DFT results

When the reaction chd* → cyclo[CH2CHCHCHCHCH]* + H* on Ru(0001) precovered with 1.3 PhEt per nm² (1.59 nm² cell, PhEt: ethylbenzene, chd: 1,3-cyclohexadiene) is calculated with r²SCAN+rVV10//rev-vdW-DF2 (remark: the same calculation in rev-vdW-DF2 missed its lab check on clean surfaces' barriers; any barrier to entering the layer is left out; the top lies below the separated reactants or products), the transition-state energy relative to the gas-phase reactant is -2.39 eV.
We ran rev-vdW-DF2 on the surface step chd* → cyclo[CH2CHCHCHCHCH]* + H* on the Mo(110) surface carrying 1.8 preadsorbed CH2CHCHCH2 per nm² (1.12 nm² cell, chd: 1,3-cyclohexadiene) (remark: this method missed its lab check on clean surfaces' barriers; the layer has a lower arrangement that the search missed; any barrier to entering the layer is left out) and found that its transition-state energy relative to the gas-phase reactant is -2.21 eV.
When the reaction Rh(Me-amd)(CO)2* → Rh(Me-amd)(CO)* + CO* on Rh(111) precovered with 6.4 CH3 per nm² (1.57 nm² cell, Me-amd: N,N'-dimethylacetamidinate) is calculated with RPBE//rev-vdW-DF2 (remark: the saddle has no imaginary mode on a rigid slab; any barrier to entering the layer is left out), the transition-state energy relative to the gas-phase reactant is 0.18 eV.
When the reaction Ir(EtCp)(chd)* → Ir(chd)* + (EtCp)* on Ir(211) precovered with 5.5 H per nm² (1.82 nm² cell, chd: 1,3-cyclohexadiene) is calculated with optB88-vdW//rev-vdW-DF2 (remark: the same calculation in rev-vdW-DF2 missed its lab check on clean surfaces' barriers), the transition-state energy relative to the gas-phase reactant is -3.25 eV and the change in apparent activation energy relative to the clean surface, both measured from the gas phase is 1.48 eV.